We ran r2SCAN+rVV10 on the reaction ZnEt* → Zn* + Et* (further dissociation; following ZnEt2 → ZnEt* + Et*; the grafted Zn is bonded to three Ta of the surface) on clean Ta(110) (1.23 nm² cell) and found that its d(Zn–C) at the TS (bond cleaved) is 2.22 Å and its lower bound on the imaginary frequency of the transition state is 63 cm^-1.